Compound, Symmetry, Functional, Magnetic moment per atom [μ_B/atom]
Mn2Ni5Ge, "Pbam, No. 55", r²SCAN, 1.3